At the GGA-PBEsol level, the band of the O-H stretch of weakly hydrogen-bonded OH bonded to Si (the higher in wavenumber of 2 such; one mode per cell) at the reacting site before the step O-SiMe3* + AlMe2(OiPr) → O-AlMe(OiPr)* + SiMe4 (earlier: SiMe3(NMe2) binds at O-H and loses NMe2 as HNMe2) on α-cristobalite SiO$_2$(101) surface with 4.9 single silanol groups per nm² (cell area 1.6 nm²) (remark: not checked against measurements; rough, from few k-points) shows an IR intensity per cell summed over both in-plane directions of 420 km/mol.